Computed values

With HSEsol, we obtain for ordered WS<sub>0.5</sub>Se<sub>1.5</sub> in P3m1 a computed maximum bandgap in the neighbourhood of the Fermi energy of 1.348 eV and a computed energy gap between occupied and unoccupied states of 1.348 eV.
With DFT (PBEsol), we obtain for Ta<sub>5</sub>NbCN<sub>2</sub> in P1 (remark: doubtful: it includes the strain energy of another functional's geometry) a formation energy of -0.94 eV atom⁻¹.
Calculations on Si<sub>3</sub>GeSn<sub>2</sub> in Imm2 with DFT (PBE) yield a volume per atom of 25.8 Å^3/atom.
With PET-MAD-S 1.6+D3(BJ) (machine-learned potential), we obtain for GaBAl10N12 in P1 a shear modulus (VRH average) of 132.9 GPa, a Young's modulus (Voigt–Reuss–Hill average) of 329.2 GPa, a max. Γ phonon freq. (computed cell) of 859.4 1/cm, a mixing energy relative to GaAl<sub>5</sub>N<sub>6</sub> and BAl<sub>5</sub>N<sub>6</sub> in the Cm structure of 13.31 meV/atom, a polycrystalline Poisson's ratio ν (Hill average) of 0.238 and an empirically estimated Vickers hardness of 20.07 GPa.